Computed values

crystal; symmetry; theory; atomic volume [Å3/atom]
Mg₂ScAu; F-43m; DFT (PBEsol); 18.8